Within GGA-PBEsol, the (100) surface of NbNi3 [Pmmn] (4.2 Å film) is found to have an electron work function of 4.90 eV. Within GGA-PBEsol, the (110) CuAu-type BiNa surface (9.7-Å-thick slab) is found to have an electron work function of 3.16 eV. the (010) Ni3Pd2PtSi3 surface [Amm2] (5.3-Å-thick slab) was studied in r²SCAN, where its electron work function equals 4.66 eV. Within GGA-PBEsol, a (001)-cut slab of TiSi2 (approx. thickness 11 Å, Hf instead of the outermost Ti) is found to have an electron work function of 3.58 eV. Within GGA-PBE, the (10-10) AlNbTiC surface [P-3m1] (8.0-Å-thick slab) is found to have an electron work function of 3.91 eV. Within optB88-vdW, the (110) In4CuAg surface [Cmme] (9.4-Å-thick slab) is found to have an electron work function of 4.21 eV. the (010) NiCoSi2 surface [Pmc21] (11.6-Å-thick slab) was studied in GGA-PBE, where its electron work function equals 4.17 eV. the (100) WTaN2 surface [Imm2] (5.8-Å-thick slab) was studied in GGA-PBEsol, where its electron work function equals 4.54 eV.